compound & space group & system & theory & remark & specific surface energy [J m⁻²] & lab value \\
\hline
Cs2HF & R-3m & (11-20) surface, 4.4 Å film & PET-MAD-S 1.6 (machine-learned potential) & - & 0.21 & - \\
In3Al2P2As3 & R3m & (11-20) surface, 8.3 Å film & SevenNet-l3i5+D3(BJ) (machine-learned potential) & - & 0.79 & - \\
CsGeBr2Cl & Cm & (010) surface, 8.0 Å film & PET-MAD-S 1.6+D3(BJ) (machine-learned potential) & - & 0.17 & - \\
metallic silver (110) & - & 7.1 Å thick & LDA & - & 1.37 & Ag (Fm-3m): mean surface energy 1.14 J/m² (crystal-vapour) \\
Ga3AsSb2 (11-20) & P3m1 & 6.3 Å thick & PET-OMat-S (machine-learned potential) & - & 0.46 & - \\
B20 CoGe & P213 & (001) surface, 4.6 Å film & PBE & - & 1.23 & - \\
RuTiO4 (010) & Cmmm & 10.0 Å thick & CHGNet 0.3.0 (machine-learned potential) & - & 0.46 & - \\
ZrTa (010) & Cmmm & 7.2 Å thick & PBEsol & - & 1.83 & - \\
rock-salt ScSb & Fm-3m & (001) surface, 8.8 Å film & MACE-MPA-0 (machine-learned potential) & - & 0.55 & - \\
elemental cadmium (101) & I4/mmm & 13.9 Å thick & r²SCAN & - & 0.73 & Cd (phase not stated): mean surface energy 0.675 J/m² (563 to 573 K) \\
WMo (100) & Cmmm & 9.4 Å thick & PBEsol & - & 3.96 & - \\
MoP & P-6m2 & (11-20) surface, 4.9 Å film & r2SCAN+SOC & - & 2.34 & - \\
bcc indium metal (111) & - & 18.7 Å thick & PBE+D3(BJ) & doubtful: it includes the strain energy of another functional's geometry & 0.50 & In (I4/mmm): mean surface energy 0.63 J/m² (generally measured just below the melting point) \\
SrCu2Sb2 & P4/nmm & (100) surface, 9.2 Å film & r²SCAN & doubtful: it includes the strain energy of another functional's geometry & 0.67 & - \\
orthorhombic copper germanium selenide (010) & - & 5.9 Å thick & r2SCAN+rVV10 & doubtful: it includes the strain energy of another functional's geometry & 0.46 & - \\
Ir2Pd (100) & I4/mmm & 5.5 Å thick & PBEsol & doubtful: it includes the strain energy of another functional's geometry & 2.92 & - \\